Computed values

Hf5VC2N4 [P3m1, #156], neutral point defect C_i, 48-atom supercell, referenced to the pure elements
functional: GGA-PBEsol
defect formation energy: 3.49 eV

Zr4AlN2 [Cmcm], neutral O interstitial, 28-atom cell, from the pure elements
functional: r²SCAN
defect formation energy: -3.93 eV

K4GaBr5 [I4, #79], neutral point defect Vac_Br (5-fold site), 30-atom supercell, referenced to the pure elements
functional: GGA-PBEsol
defect formation energy: 3.63 eV

CuGa5 [I4/mcm, #140], neutral point defect Vac_Ga (10-fold site), 24-atom simulation cell, Cu-rich chemical potentials
functional: TM
remark: doubtful: it includes the strain energy of another functional's geometry
defect formation energy: 0.35 eV

Cu4In3GaO8 [P2/m, #10], neutral point defect Vac_O (site 2 of 4), 32-atom supercell, referenced to the pure elements
functional: r²SCAN
defect formation energy: 4.23 eV

TiPt2Ga [Pmmn, #59], neutral point defect Ti_Pt, 32-atom supercell, referenced to the pure elements
functional: HSE
remark: doubtful: it includes the strain energy of another functional's geometry
defect formation energy: 1.13 eV

Tl3CoCl5 [I4/mcm, #140], neutral point defect Vac_Tl (10-fold site), 36-atom supercell, referenced to the pure elements
functional: r²SCAN
defect formation energy: 2.41 eV

CaNi4Sb2 [P42/mnm], neutral Ni vacancy, 28-atom cell, from the pure elements
functional: HSE
remark: doubtful: it includes the strain energy of another functional's geometry
defect formation energy: 0.85 eV

Ni5AuSn2 [Ama2, #40], neutral point defect Sn_Au, 48-atom supercell, referenced to the pure elements
functional: PET-OMAD-S (machine-learned potential)
defect formation energy: 0.35 eV

Pt9Sn2Bi [P4/mmm, #123], neutral point defect Sn_Pt (site 3 of 4), 24-atom supercell, referenced to the pure elements
functional: GGA-PBEsol
defect formation energy: 1.80 eV

Zr3RhGa5 [P31m, #157], neutral point defect Ga_Zr, 27-atom supercell, referenced to the pure elements
functional: r2SCAN+SOC
remark: doubtful: it includes the strain energy of another functional's geometry
defect formation energy: 2.21 eV

SnSi2Ge3 [P63mc, #186], neutral point defect Vac_Si (site 2 of 2), 36-atom supercell, referenced to the pure elements
functional: GGA-PBEsol
defect formation energy: 0.53 eV

In2Al4N3P3 [P3m1, #156], neutral point defect Vac_N (site 2 of 3), 48-atom supercell, referenced to the pure elements
functional: SCAN+rVV10
remark: doubtful: it includes the strain energy of another functional's geometry
defect formation energy: 2.66 eV

wurtzite-stannite Cu2MnSiS4, neutral point defect Si_Cu, 32-atom supercell, referenced to the pure elements
functional: DFT-LDA
remark: doubtful: it includes the strain energy of another functional's geometry
defect formation energy: 2.27 eV

BaTeSe [Imm2], neutral Ba vacancy (next to 3 Se and 4 Te), 36-atom cell, from the pure elements
functional: r2SCAN+D4
defect formation energy: 5.66 eV

NbFe4Pd [F-43m], neutral Fe-on-Pd antisite, 24-atom cell, from the pure elements
functional: r2SCAN+rVV10
defect formation energy: 0.47 eV

Ca2Ag4ZnAl3 [P-4m2, #115], neutral point defect O_i, 30-atom supercell, referenced to the pure elements
functional: SevenNet-l3i5 (machine-learned potential)
defect formation energy: -3.48 eV

La2YLuO6 [R3, #146], neutral point defect Lu_La (site 2 of 2), 30-atom supercell, referenced to the pure elements
functional: MACE-MPA-0 (machine-learned potential)
defect formation energy: -0.59 eV

CuPS [Pnma], neutral Cu interstitial, 24-atom cell, from the pure elements
functional: GGA-PBEsol
defect formation energy: 1.50 eV

TlIrCrO6 [P312], neutral Cu interstitial, 27-atom cell, from the pure elements
functional: r2SCAN-L
remark: doubtful: it includes the strain energy of another functional's geometry
defect formation energy: -0.17 eV

PbCdSn2Se4 [Pmmm, #47], neutral point defect Pb_Se (next to 2 Cd and 4 Sn), 32-atom supercell, referenced to the pure elements
functional: BEEF-vdW
remark: doubtful: it includes the strain energy of another functional's geometry
defect formation energy: 2.27 eV

La2Pd3Ge5 [C2/c, #15], neutral point defect Ge_Pd (5-fold site), 40-atom supercell, referenced to the pure elements
functional: r²SCAN
defect formation energy: 1.91 eV

Rb2As3 [Fmmm], neutral As interstitial, 30-atom cell, As-rich
functional: DFT-LDA
remark: doubtful: it includes the strain energy of another functional's geometry
defect formation energy: 0.84 eV

CsPd2F5 [C2/c, #15], neutral point defect Vac_F (site 1 of 2), 32-atom supercell, referenced to the pure elements
functional: PET-MAD-S 1.6 (machine-learned potential)
defect formation energy: 2.10 eV